Computed values

* MoSi2-type Au2Al, DFT-r2SCAN optimised crystal structure: r2SCAN + SOC (remark: the lattice has imaginary phonons at 295 K in one or more functionals) product ρλ of resistivity and mean free path (constant mean free path, along a) 10.1 ×10⁻¹⁶ Ω m², product ρλ of resistivity and mean free path (constant mean free path, along c) 14.6 ×10⁻¹⁶ Ω m², product ρλ of resistivity and mean free path (constant mean free path, from the conductivity's mean over directions) 11.3 ×10⁻¹⁶ Ω m²
* B19 WIr (space group No. 51), r²SCAN meta-GGA geometry, axes labelled c, a, b from longest to shortest: r²SCAN product ρλ of resistivity and mean free path (constant mean free path, along a) 6.91 ×10⁻¹⁶ Ω m², product ρλ of resistivity and mean free path (constant mean free path, along b) 6.89 ×10⁻¹⁶ Ω m², product ρλ of resistivity and mean free path (constant mean free path, along c) 9.31 ×10⁻¹⁶ Ω m², product ρλ of resistivity and mean free path (constant mean free path, from the conductivity's mean over directions) 7.55 ×10⁻¹⁶ Ω m²
* δ-Pd2Al3 (space group No. 164): TASK (remark: not checked against measurements) product ρλ of resistivity and mean free path (constant mean free path, along a) 13.2 ×10⁻¹⁶ Ω m², product ρλ of resistivity and mean free path (constant mean free path, along c) 20.8 ×10⁻¹⁶ Ω m², product ρλ of resistivity and mean free path (constant mean free path, averaged over directions) 15.0 ×10⁻¹⁶ Ω m²
* YMgAg (space group No. 189), DFT-r2SCAN optimised crystal structure: GGA-PBEsol product ρλ of resistivity and mean free path (constant mean free path, along a) 24.7 ×10⁻¹⁶ Ω m², product ρλ of resistivity and mean free path (constant mean free path, along c) 9.42 ×10⁻¹⁶ Ω m², product ρλ of resistivity and mean free path (constant mean free path, from the conductivity's mean over directions) 16.0 ×10⁻¹⁶ Ω m²
* Re2P (space group No. 62), r²SCAN meta-GGA geometry, axes labelled c, a, b from longest to shortest: r2SCAN + SOC product ρλ of resistivity and mean free path (constant mean free path, along a) 16.1 ×10⁻¹⁶ Ω m², product ρλ of resistivity and mean free path (constant mean free path, along b) 13.5 ×10⁻¹⁶ Ω m², product ρλ of resistivity and mean free path (constant mean free path, along c) 12.7 ×10⁻¹⁶ Ω m², product ρλ of resistivity and mean free path (constant mean free path, from the conductivity's mean over directions) 14.0 ×10⁻¹⁶ Ω m²
* Heusler Ni2CuSn, DFT-r2SCAN optimised crystal structure: r2SCAN + SOC (remark: the lattice has imaginary phonons at 295 K in one or more functionals) product ρλ of resistivity and mean free path (constant mean free path) 7.12 ×10⁻¹⁶ Ω m²
* Pd5Ga3 (space group No. 55), at the r2SCAN equilibrium geometry, lattice constants ordered c < a < b: r2SCAN + SOC product ρλ of resistivity and mean free path (constant mean free path, along a) 19.4 ×10⁻¹⁶ Ω m², product ρλ of resistivity and mean free path (constant mean free path, along b) 20.5 ×10⁻¹⁶ Ω m², product ρλ of resistivity and mean free path (constant mean free path, along c) 14.8 ×10⁻¹⁶ Ω m², product ρλ of resistivity and mean free path (constant mean free path, from the conductivity's mean over directions) 17.9 ×10⁻¹⁶ Ω m²
* LuIrSn (space group No. 189), DFT-r2SCAN optimised crystal structure: r²SCAN product ρλ of resistivity and mean free path (constant mean free path, along a) 26.1 ×10⁻¹⁶ Ω m², product ρλ of resistivity and mean free path (constant mean free path, along c) 10.2 ×10⁻¹⁶ Ω m², product ρλ of resistivity and mean free path (constant mean free path, from the conductivity's mean over directions) 17.2 ×10⁻¹⁶ Ω m²
* elemental barium-I, DFT-r2SCAN optimised crystal structure: r²SCAN (remark: the structure isn't fully relaxed) product ρλ of resistivity and mean free path (constant mean free path) 25.4 ×10⁻¹⁶ Ω m²
* Ti6Ge5 (space group Ibam), r2SCAN structure, axes c < a < b: r2SCAN + SOC product ρλ of resistivity and mean free path (constant mean free path, along a) 25.6 ×10⁻¹⁶ Ω m², product ρλ of resistivity and mean free path (constant mean free path, along b) 42.8 ×10⁻¹⁶ Ω m², product ρλ of resistivity and mean free path (constant mean free path, along c) 14.0 ×10⁻¹⁶ Ω m², product ρλ of resistivity and mean free path (constant mean free path, from the conductivity's mean over directions) 22.4 ×10⁻¹⁶ Ω m²
* CsCl-type rhodium aluminide: LAK (remark: not checked against measurements) product ρλ of resistivity and mean free path (constant mean free path) 18.0 ×10⁻¹⁶ Ω m²
* BaPd2Sb2 (space group No. 139), DFT-r2SCAN optimised crystal structure: LAK (remark: without dispersion, so weakly bound layers or chains may lie too far apart) product ρλ of resistivity and mean free path (constant mean free path, along a) 17.9 ×10⁻¹⁶ Ω m², product ρλ of resistivity and mean free path (constant mean free path, along c) 12.8 ×10⁻¹⁶ Ω m², product ρλ of resistivity and mean free path (constant mean free path, from the conductivity's mean over directions) 15.8 ×10⁻¹⁶ Ω m²
* Sc2RuIn (space group No. 123): r²SCAN (remark: not checked against measurements) product ρλ of resistivity and mean free path (constant mean free path, along a) 23.4 ×10⁻¹⁶ Ω m², product ρλ of resistivity and mean free path (constant mean free path, along c) 12.4 ×10⁻¹⁶ Ω m², product ρλ of resistivity and mean free path (constant mean free path, averaged over directions) 18.1 ×10⁻¹⁶ Ω m²
* CaGaN (space group P4/nmm), r2SCAN structure: HSE product ρλ of resistivity and mean free path (constant mean free path, along a) 18.0 ×10⁻¹⁶ Ω m², product ρλ of resistivity and mean free path (constant mean free path, along c) 132 ×10⁻¹⁶ Ω m², product ρλ of resistivity and mean free path (constant mean free path, from the conductivity's mean over directions) 25.2 ×10⁻¹⁶ Ω m²
* YRu3B2 (space group P6/mmm), r2SCAN structure: GGA-PBEsol product ρλ of resistivity and mean free path (constant mean free path, along a) 13.2 ×10⁻¹⁶ Ω m², product ρλ of resistivity and mean free path (constant mean free path, along c) 8.81 ×10⁻¹⁶ Ω m², product ρλ of resistivity and mean free path (constant mean free path, from the conductivity's mean over directions) 11.3 ×10⁻¹⁶ Ω m²
* Pd5ZnSe (space group No. 123), DFT-r2SCAN optimised crystal structure: r²SCAN product ρλ of resistivity and mean free path (constant mean free path, along a) 34.5 ×10⁻¹⁶ Ω m², product ρλ of resistivity and mean free path (constant mean free path, along c) 21.8 ×10⁻¹⁶ Ω m², product ρλ of resistivity and mean free path (constant mean free path, from the conductivity's mean over directions) 28.9 ×10⁻¹⁶ Ω m²